{"compound": "Ru2Cu", "space_group": "I4/mmm", "method": "r2SCAN+rVV10", "density of states within about 0.2 eV of the Fermi level [states/eV per atom]": 0.694, "mean Fermi velocity [10⁵ m/s]": 5.255, "Drude plasma energy (mean over directions) [eV]": 6.574, "Drude plasma energy (in the basal plane) [eV]": 7.206, "Drude plasma energy (along c) [eV]": 5.081, "resistivity times mean free path, ρλ (mean over directions) [10⁻¹⁶ Ω m²]": 6.860}